At the r²SCAN level, Na2TaW5N8 (P3m1) shows an incompressibility of 250 GPa. At the HSE level, Ag15Ge2P15N32 (P1) shows a total magnetic moment per atom of 0.0 Bohr magnetons per atom. According to r²SCAN, K6Sn2SiS9 (Pnma) has a calculated energy gap of 1.2 eV. At the r²SCAN level, WFeSi (Pnma) shows a total magnetic moment per atom of 0.0 Bohr magnetons per atom.